Calculated properties

Crystal	System	Method	Remark	Arrhenius activation energy of molecular desorption (250 °C) [eV]	Log10 of the rate constant of molecular desorption in s⁻¹ (150 °C)	Log10 of the rate constant of molecular desorption in s⁻¹ (250 °C)	Log10 of the rate constant of molecular desorption in s⁻¹ (350 °C)	Log10 of the rate constant of molecular desorption in s⁻¹ (450 °C)
amorphous SiO2 with 4.1 OH/nm²	(dimethylamino)dimethyl(octyl)silane adsorbed, in-plane cell area 2.90 nm²	transition-state theory on HSE06-D3(BJ)//r²SCAN+rVV10	not checked against measurements; crowded by its periodic images; one patch of a glass that a learned potential made; the slab has a lower form	1.40	3.3	6.5	8.7	10.2